Crystal	Symmetry	Case	Theory	Remark	Result
Al2IrHf	No. 63	(010) surface plane, film thickness 4.8 Å	rev-vdW-DF2	doubtful: it includes the strain energy of another functional's geometry	surface energy σ 2.1 J/m2
VTi2O5	No. 15	point defect Pb_Ti, on 1 of 8 sublattice sites	r2SCAN+rVV10	doubtful: it includes the strain energy of another functional's geometry	substitution energy E_sub 6.0 eV